When gaseous MnCp (name: (cyclopentadienyl)manganese) is calculated with G0W0@ωB97X-D3(BJ)//ωB97X-D3(BJ) (remark: not checked against measurements), the vertical ionization energy from occupied level 13 (counted from the HOMO, degenerate levels as one) is 18.1 eV, the vertical ionization energy from occupied level 14 (counted from the HOMO, degenerate levels as one) is 22.5 eV and the vertical ionization energy from occupied level 15 (counted from the HOMO, degenerate levels as one) is 27.0 eV.
We ran G0W0@ωB97X-D3(BJ)//ωB97X-D3(BJ) on gaseous As(NEt2)2(OH) (name: bis(diethylamino)(hydroxy)arsine) and found that its vertical ionization energy from occupied level 13 (counted from the HOMO, degenerate levels as one) is 14.4 eV, its vertical ionization energy from occupied level 14 (counted from the HOMO, degenerate levels as one) is 14.5 eV, its vertical ionization energy from occupied level 15 (counted from the HOMO, degenerate levels as one) is 14.7 eV, its vertical ionization energy from occupied level 16 (counted from the HOMO, degenerate levels as one) is 15.3 eV, its vertical ionization energy from occupied level 17 (counted from the HOMO, degenerate levels as one) is 15.9 eV and its vertical ionization energy from occupied level 18 (counted from the HOMO, degenerate levels as one) is 16.6 eV.
When gaseous PH2(OSiMe3) (name: (trimethylsiloxy)phosphine) is calculated with G0W0@ωB97X-D3(BJ)//ωB97X-D3(BJ), the vertical ionization energy from occupied level 13 (counted from the HOMO, degenerate levels as one) is 17.1 eV.
When gaseous CuH(acac) (name: (acetylacetonato)hydridocopper) is calculated with G0W0@ωB97X-D3(BJ)//ωB97X-D3(BJ) (remark: not checked against measurements), the vertical ionization energy from occupied level 13 (counted from the HOMO, degenerate levels as one) is 12.8 eV, the vertical ionization energy from occupied level 14 (counted from the HOMO, degenerate levels as one) is 13.0 eV, the vertical ionization energy from occupied level 15 (counted from the HOMO, degenerate levels as one) is 13.0 eV, the vertical ionization energy from occupied level 16 (counted from the HOMO, degenerate levels as one) is 13.2 eV, the vertical ionization energy from occupied level 17 (counted from the HOMO, degenerate levels as one) is 13.5 eV and the vertical ionization energy from occupied level 18 (counted from the HOMO, degenerate levels as one) is 13.6 eV.
We ran G0W0@ωB97X-D3(BJ)//ωB97X-D3(BJ) on gaseous HfCl2(NEtMe) (name: dichloro(ethylmethylamido)hafnium) (remark: not checked against measurements) and found that its vertical ionization energy from occupied level 13 (counted from the HOMO, degenerate levels as one) is 15.8 eV, its vertical ionization energy from occupied level 14 (counted from the HOMO, degenerate levels as one) is 16.1 eV, its vertical ionization energy from occupied level 15 (counted from the HOMO, degenerate levels as one) is 16.4 eV, its vertical ionization energy from occupied level 16 (counted from the HOMO, degenerate levels as one) is 19.9 eV, its vertical ionization energy from occupied level 17 (counted from the HOMO, degenerate levels as one) is 21.9 eV and its vertical ionization energy from occupied level 18 (counted from the HOMO, degenerate levels as one) is 24.2 eV.
We ran G0W0@ωB97X-D3(BJ)//ωB97X-D3(BJ) on gaseous nBuOH (name: 1-butanol) (remark: not checked against measurements) and found that its vertical ionization energy from occupied level 13 (counted from the HOMO, degenerate levels as one) is 20.8 eV, its vertical ionization energy from occupied level 14 (counted from the HOMO, degenerate levels as one) is 23.4 eV, its vertical ionization energy from occupied level 15 (counted from the HOMO, degenerate levels as one) is 25.2 eV and its vertical ionization energy from occupied level 16 (counted from the HOMO, degenerate levels as one) is 31.8 eV.
When gaseous IrI4 (name: iridium tetraiodide) is calculated with G0W0@ωB97X-D3(BJ)//ωB97X-D3(BJ) (remark: not checked against measurements), the vertical ionization energy from occupied level 13 (counted from the HOMO, degenerate levels as one) is 12.4 eV, the vertical ionization energy from occupied level 14 (counted from the HOMO, degenerate levels as one) is 12.5 eV, the vertical ionization energy from occupied level 15 (counted from the HOMO, degenerate levels as one) is 12.6 eV, the vertical ionization energy from occupied level 16 (counted from the HOMO, degenerate levels as one) is 12.7 eV, the vertical ionization energy from occupied level 17 (counted from the HOMO, degenerate levels as one) is 12.8 eV and the vertical ionization energy from occupied level 18 (counted from the HOMO, degenerate levels as one) is 13.1 eV.
When gaseous WO2Br2 (name: dibromodioxotungsten) is calculated with G0W0@ωB97X-D3(BJ)//ωB97X-D3(BJ) (remark: not checked against measurements), the vertical ionization energy from occupied level 13 (counted from the HOMO, degenerate levels as one) is 24.8 eV and the vertical ionization energy from occupied level 14 (counted from the HOMO, degenerate levels as one) is 28.9 eV.
We ran G0W0@ωB97X-D3(BJ)//ωB97X-D3(BJ) on gaseous MoCl3(PMe3)2 (name: trichlorobis(trimethylphosphine)molybdenum) (remark: not checked against measurements) and found that its vertical ionization energy from occupied level 13 (counted from the HOMO, degenerate levels as one) is 11.1 eV, its vertical ionization energy from occupied level 14 (counted from the HOMO, degenerate levels as one) is 11.3 eV, its vertical ionization energy from occupied level 15 (counted from the HOMO, degenerate levels as one) is 11.7 eV, its vertical ionization energy from occupied level 16 (counted from the HOMO, degenerate levels as one) is 12.0 eV, its vertical ionization energy from occupied level 17 (counted from the HOMO, degenerate levels as one) is 12.3 eV and its vertical ionization energy from occupied level 18 (counted from the HOMO, degenerate levels as one) is 12.6 eV.